Calculated properties

According to HSE06 on r2SCAN geometries, an O atom (neighbours Ga at 1.85 Å (which has 3 O), Zn at 2.04 Å (5 O), Zn at 2.06 Å (4 O), Zn at 2.09 Å (4 O); 2.77 Å from the defect) at an O vacancy (charge +1; the missing O was bonded to 2 In and 1 Ga; nearest metals Ga at 1.9 Å, In at 1.9 Å, In at 2.5 Å, Zn at 3.2 Å and In at 3.5 Å) in a-InGaZnO4 at a low density of 5.53 g/cm³ (remark: a learned potential made the glass; this form is never the stable one in HSE06) has a s-orbital spin population in the atom's PAW sphere of 0.006 electrons and a spin-up minus spin-down p occupancy of the atom's PAW sphere of 0.064 electrons.

According to HSE06 on r2SCAN geometries, an O atom (neighbours Zn at 2.06 Å (which has 4 O), In at 2.11 Å (5 O), In at 2.25 Å (6 O), In at 2.33 Å (6 O), Zn at 2.50 Å (5 O); H at 2.30 Å; 2.3 Å from the defect) at interstitial H (charge 0; as H on metal; nearest metals Zn at 1.7 Å, Zn at 1.8 Å, Zn at 2.8 Å, Zn at 2.9 Å and In at 2.9 Å) in non-crystalline In-Zn oxide of metal composition In:Zn = 1:3 (remark: a learned potential made the glass; the structure isn't a minimum in HSE06; this form is never the stable one in HSE06) has a s-orbital spin population in the atom's PAW sphere of 0.005 electrons and a spin-up minus spin-down p occupancy of the atom's PAW sphere of 0.093 electrons.

According to r2SCAN, an H atom (neighbours Zn at 1.77 Å (which has 3 O), Zn at 1.87 Å (4 O); nearest O at 2.51 and 2.60 Å) with the most spin in its sphere at interstitial H (charge 0; as H on metal; nearest metals Zn at 1.8 Å, Zn at 1.9 Å, Zn at 3.0 Å, Ga at 3.2 Å and Zn at 3.3 Å) in non-crystalline Ga-Zn oxide of metal composition Ga:Zn = 1:1 (remark: a learned potential made the glass; the structure isn't a minimum in HSE06; this form is never the stable one in HSE06) has a s-orbital spin population in the atom's PAW sphere of 0.191 electrons.

According to HSE06 on r2SCAN geometries, an O atom (neighbours Ga at 1.83 Å (which has 5 O), Ga at 1.83 Å (3 O), Zn at 1.97 Å (3 O); 2.46 Å from the defect) at an O vacancy holding two H (charge +1; as two H on metals; the missing O was bonded to 2 Ga and 1 Zn; nearest metals Zn at 1.8 Å, Ga at 1.9 Å, Ga at 2.2 Å, Ga at 3.0 Å and Ga at 3.3 Å) in non-crystalline Ga-Zn oxide of metal composition Ga:Zn = 2:1 (remark: a learned potential made the glass; the structure isn't a minimum in HSE06; this form is never the stable one in HSE06) has a s-orbital spin population in the atom's PAW sphere of 0.004 electrons and a spin-up minus spin-down p occupancy of the atom's PAW sphere of 0.042 electrons.